Computed values

Within DFT (r2SCAN), orthorhombic Sr3In9Ge2 (Immm, orthorhombic) is found to have an imaginary part of the interband dielectric function at 3 eV of 13 and an imaginary part of the interband dielectric function at 5 eV of 3.6.

rhombohedral Rb2Na2BaBi2 (R-3m, rhombohedral) was studied in r2SCAN+rVV10, where its Bi 6p orbital occupancy per atom equals 4.8 and its Bi 6p-band center vs. VBM (occupied states) equals -0.85 eV.

Within DFT (r2SCAN), orthorhombic Ti8CrGa2 (Immm, orthorhombic) (remark: metallic, and in good metals electrons carry most of the heat) is found to have a bulk/shear modulus ratio of 1.80, a longitudinal acoustic velocity of 5.87 km/s, a shear sound velocity of 3.31 km/s, a Debye sound velocity v_D of 3.69 km/s, a Debye temperature (Θ_D) of 432 K and a glass limit of κ_lat of 1.1 W m-1 K-1.

cubic CuVO3 (Im-3, cubic) was studied in DFT (r2SCAN), where its zz component of the V electric-field-gradient tensor in its principal axis system equals 1.73 ×10²¹ V/m², its η of the EFG at V equals 0.00, its abs(C_Q) for V equals 2.17 MHz, its highest V NQR frequency equals 0.466 MHz, its zz component of the O electric-field-gradient tensor in its principal axis system equals -2.61 ×10²¹ V/m² and its η of the EFG at O equals 0.40.

Within DFT (r2SCAN), orthorhombic Ca3VN3 (Cmcm, orthorhombic) is found to have a zz component of the V electric-field-gradient tensor in its principal axis system of 13.4 ×10²¹ V/m², a η of the EFG at V of 0.61, an abs(C_Q) for V of 16.9 MHz and a highest V NQR frequency of 3.47 MHz.

Within r2SCAN+rVV10, hexagonal RbAuCl2 (P63/mmc, hexagonal) is found to have an energy above hull (E_hull) of 137 meV per atom, a cohesion energy of 3.04 eV per atom, a ρ of 3.56 g/cc and a ΔE_f with SOC of -1.204 eV per atom.

Within r2SCAN+U, triclinic V2O3F3 (P1, triclinic) is found to have a m_e* of 5.60 m_0.

PdPt2AgB (P4/mmm) was studied in DFT (r2SCAN), where its enthalpy of formation equals -0.17 eV per atom.